When K3VO4 (space group I-42m) is calculated with r2SCAN, the formation energy per atom is -2.3 eV per atom.
When Mg3Ni2Sn3 (space group Cmcm, orthorhombic) is calculated with r2SCAN, the formation energy per atom is -0.2 eV per atom.
When KAuH2Cl8 (space group P-1, triclinic) is calculated with r²SCAN+rVV10, the formation energy per atom is -0.8 eV per atom.
When Ni5ZnAl6 (space group Cmmm, orthorhombic) is calculated with r2SCAN, the formation energy per atom is -0.6 eV per atom.
We ran r²SCAN+U on Sr4YTi5O15 (space group C2/m, monoclinic) and found that its formation energy per atom is -3.4 eV per atom.
When Mn5Ga2B2 (space group Cmce, orthorhombic) is calculated with r2SCAN, the formation energy per atom is -0.2 eV per atom.
When LaPuZn2Sb2O2 (space group P4mm, tetragonal) is calculated with r2SCAN, the formation energy per atom is -1.8 eV per atom.
When C7H7NO4Se (space group P2_12_12_1, orthorhombic) is calculated with r²SCAN+rVV10, the formation energy per atom is -0.4 eV per atom.
When V6W5Ru (space group Immm, orthorhombic) is calculated with r2SCAN, the formation energy per atom is -0.2 eV per atom.
We ran r2SCAN on KAu4Sn2 (space group I-4c2, tetragonal) and found that its formation energy per atom is -0.2 eV per atom.
We ran r2SCAN on RbIrF6 (space group P-1) and found that its formation energy per atom is -2.1 eV per atom.
We ran r2SCAN on Fe6Si (space group R-3m, rhombohedral) and found that its formation energy per atom is -0.1 eV per atom.